Crystal & Symmetry & System & Method & Remark & Result \\
\hline
Ge$_2$SiN$_4$ & P2$_1$/m & +1.5% biaxial strain in the (001) plane & LDA & - & total energy per atom referenced to zero strain 6.365 meV per atom; average in-plane stress (tensile positive) 5.894 GPa \\
Li$_2$SnF$_6$ & P-31m & - & HSE06 & - & theoretical energy gap 7.4 eV \\
hexagonal perovskite CsMgCl$_3$ & - & +0.5% biaxial strain in the (0001) plane & PET-OMat-S+D3(BJ) (machine-learned potential) & - & cell volume per atom 28 Å3/atom \\
Ba$_2$SnPbO$_6$ & Fm-3m & -2% biaxial strain in the (001) plane & PET-MAD-S 1.6+D3(BJ) (machine-learned potential) & - & total energy per atom referenced to zero strain 11.99 meV per atom; average in-plane stress (tensile positive) -6.659 GPa \\
ZrS2 & P42/nmc & - & PET-MAD-S 1.6 (machine-learned potential) & - & cell volume per atom 21 Å3/atom \\
Na$_2$MgGeO$_4$ & C2/m & +3% biaxial strain in the (001) plane, other dimensions held & GGA-PBEsol & - & total energy per atom referenced to zero strain 13.89 meV per atom; average in-plane stress (tensile positive) 7.044 GPa \\
Hf$_3$Mo$_2$CrN$_6$ & P3m1 & - & SevenNet-l3i5 (machine-learned potential) & not the ground state & cell volume per atom 11 Å3/atom \\
PdNi$_2$ & Immm & - & MEAM (force field) & without LO-TO splitting & highest optical phonon frequency at Γ 242 cm-1 \\
YGaAlN3 & P21 & - & SevenNet-l3i5 (machine-learned potential) & - & cell volume per atom 13 Å3/atom \\
TaNbCN & Cm & -1.2% uniaxial strain along [010] & MACE-MPA-0 (machine-learned potential) & - & cell volume per atom 11 Å3/atom \\
ordered Al$_{0.75}$Ga$_{0.25}$As & P-43m & +4.5% biaxial strain in the (111) plane & GFN1-xTB (tight binding) & - & cell volume per atom 24 Å3/atom \\
MgAl & P2/m & - & GGA-PBEsol & - & smallest first-neighbour distance of magnesium 2.912 angstrom; maximum first-shell Mg–neighbour separation r$_{max}$ 3.516 angstrom \\
CaMgNH & I4$_1$md & - & PBE+D3(BJ) & - & polycrystalline shear modulus in the Voigt-Reuss-Hill approximation 58.95 GPa; aggregate Young's modulus Y (VRH) 139.2 GPa; C$_{11}$ 184.1 GPa; C$_{12}$ 39.37 GPa; C$_{13}$ 32.44 GPa \\
BeZnSeTe & P3m1 & -1.5% biaxial strain in the (0001) plane & MACE-MPA-0 (machine-learned potential) & - & total energy per atom referenced to zero strain 3.876 meV per atom; average in-plane stress (tensile positive) -1.798 GPa \\
NiAs-type NiBi & P63/mmc & - & LDA & - & cell volume per atom 18 Å3/atom \\
MgCd$_2$SeTe$_2$ & P3m1 & - & LDA & - & theoretical E$_g$^dir 0.433 eV \\